rhombohedral VWCN (space group R3m), -1% [0001] uniaxial strain | SevenNet-0 (machine-learned potential) | mean atomic volume: 10 A^3/atom